Formula; Symmetry; System; Functional; Adsorption energy of whole N2 in RPBE [eV]
LaOs₂Si(010) slab; Cmcm; -; RPBE; -0.75
Y3GaN2; P63/mmc; (10-10) surface; RPBE; -0.85
Ho₂Co₂Al(001) slab; Immm; -; RPBE; -0.45
YCoAl(101) slab; Pnma; -; RPBE; -1.12